Computed values

Crystal & Symmetry & Case & Functional & Remark & Density of states within about 0.4 eV of the Fermi energy [states/eV per atom] \\
\hline
In₄NP₂Sb & P4̄m2 & substitutional As on the P site, substitution level 1/8 & r2SCAN & doubtful & 0.092 \\
Rh₂P (dirhodium phosphide) & Fm3̄m & neutral Rh antisite on the P site, periodic cell with 24 atoms & LDA & - & 0.571 \\
WCrGe2Si2 & Amm2 & - & r²SCAN+rVV10 & - & 0.168 \\
δ′-dititanium nitride & - & neutral Ti self-interstitial, periodic cell with 30 atoms & WC & - & 0.549 \\